Simulation summary

Ru(0001) with one hcp-bound O atom per four top-layer Ru atoms (2×2 periodicity), C atom (bonded to 3 H and Hf, and to Ru of the surface) of intact adsorbed HfCp2Me2, coverage 0.99 per nm² | r²SCAN on r²SCAN+rVV10 geometries (remark: at best metastable, as a reacted form is lower) | Bader charge of C (ground state): -0.47 e | Bader charge of C (with the core hole, counting its charge): -1.29 e | adsorbate's gain of Bader electrons with the core hole (which overstates the charge transfer): 0.59